## CoNdGe3 (space group I4mm), (001) facet, top layer Co, then 2 Ge
r²SCAN results
work function φ: 4.4 eV

## Ru3LaSi2 (space group P6/mmm), (0001) facet, top layer 3 Ru, then LaSi2
r²SCAN results
work function φ: 4.1 eV

## Ga2In2IrCa (space group Pmma), (101) facet, top layer a half layer of Ga, then Ca
r²SCAN results
work function φ: 3.8 eV

## Zr3AlC2 MAX phase (space group P63/mmc), (10-10) surface, ending in ZrAl over ZrC
r²SCAN results
work function φ: 3.8 eV

## MgZnRhO4 (space group Imma), (101) surface, ending in Mg over Zn
r²SCAN results
work function φ: 2.0 eV

## Sn2Cu5Te7 (space group C2), (112) facet, top layer 5 Te, then 2 Te
r²SCAN+rVV10 results
work function φ: 5.5 eV

## Fe4Mn8Y (space group Cm), (001) facet, top layer Y, then 2 Fe
r²SCAN results
work function φ: 3.4 eV

## In4Sr (space group C2/m), (100) facet, top layer SrIn, then In
r²SCAN results
work function φ: 3.2 eV

## PtFe2Ba3O9 (space group C2/m), (100) facet, top layer Fe, then Ba2O6
r²SCAN results
work function φ: 4.7 eV

## Yb8Si11 (space group Imm2), (013) surface, ending in Si over Yb and Si
r²SCAN results
work function φ: 3.9 eV

## L12 Al3Ho, (110) facet, top layer HoAl, then 2 Al
r²SCAN results
work function φ: 3.3 eV

## CuSc3O (space group Cmcm), (010) facet, top layer a half layer of Sc, then 2 O
r²SCAN results
work function φ: 2.9 eV

## inverse perovskite InLa3O, (110) facet, top layer a half layer of La, then LaInO
r²SCAN+rVV10 results
work function φ: 2.8 eV

## hexagonal ReB2 (space group P63/mmc), (0001) facet, top layer B, then B
r²SCAN results
work function φ: 4.9 eV

## MoW2Ta (space group Immm), (011) facet, top layer a half layer of Mo, then W
r²SCAN results
work function φ: 3.6 eV

## CoFe3Si4 (space group R3), (11-20) facet, top layer Si, then CoSi
r²SCAN results
work function φ: 5.0 eV

## CuSc3S (space group Cmcm), (001) facet, top layer a half layer of ScCu, then Sc
r²SCAN results
work function φ: 3.5 eV

## Sr2RuIrO6 (space group R-3), (10-11) surface, ending in half a plane of Ru over O
r²SCAN results
work function φ: 3.8 eV

## Al3CoMn2 (space group P4/mmm), (100) facet, top layer Mn2Co, then 3 Al
r²SCAN results
work function φ: 4.0 eV

## Al8ZrC7 (space group R-3m), (10-11) facet, top layer Al, then C, Al, Al, C, Al, C, Al, C, Al and C
r²SCAN results
work function φ: 4.2 eV

## Nb2Sr3O7 (space group I4/mmm), (101) facet, top layer a half layer of Sr, then O, Sr and O
r²SCAN results
work function φ: 2.1 eV

## Ga2Pt2YLa (space group P-3m1), (10-10) facet, top layer PtGa, then PtGa
r²SCAN results
work function φ: 4.3 eV

## V7S8 (space group P-1), (100) facet, top layer 2 S, then 2 V
r²SCAN results
work function φ: 5.2 eV

## ZrNiAl-type SnPdYb, (0001) facet, top layer Pd2Sn3, then Yb3Pd
r²SCAN results
work function φ: 4.6 eV